DFT results

Task: estimate the r2SCAN+rVV10 result for ordered Hg₀.₅Cd₀.₅S (#33).
Answer: mean Bader charge (Hg) 0.60 e, mean Bader charge (Cd) 0.94 e and mean Bader charge (S) -0.77 e

Q: What does r2SCAN give for BaMnCuAs₂ (#119)?
A: The mean Bader charge (Ba) is 1.35 e, the mean Bader charge (Mn) is 0.85 e, the mean Bader charge (Cu) is 0.12 e and the mean Bader charge (As) is -1.16 e.